Formula, Symmetry, System, Theory, Work function [eV]
TiPt2Zn2(1 0 0) slab, No. 12, 9.2 Å film, HSE06, 4.20
Sr2PdCuAs4, -, "thin film exposing the (110) face, about 8 Å thick (on the ordered crystal's own axes), with Pt for the outermost Pd", BEEF-vdW, 4.00
Ba3Pd2Ge4, -, "thin film exposing the (110) face, about 8 Å thick (on the ordered crystal's own axes), with Zn for the outermost Pd", PBEsol, 3.06
HfZr4Zn5, P4/mmm, "(110) surface, 9.3 Å film", r²SCAN, 4.11